Mg solute at the Σ5(310)[001] STGB in fcc Al, one Al atom replaced by solute per 1.01 nm² of GB, 2.4 Å from the boundary plane | r2SCAN meta-GGA (remark: this method missed its lab check) | solute segregation energy, referenced to a substitutional site in bulk Al (negative values favour segregation) -0.05 eV